Calculations on Al_{Ga}-N_{i} in GaN (charge 0, spin 1/2, about C1 symmetry, nucleus: Ga with 4 N at 1.89 to 1.94 Å, 2.78 Å from the atom with the most spin) with DD-PBE0 on HSE06 geometries (remark: the isotropic part lacks core polarization) yield an isotropic hf interaction constant a of ⁶⁹Ga of 90.1 MHz and an axial hyperfine coupling constant b of ⁶⁹Ga (with A∥ = a + 2b) of 12.9 MHz.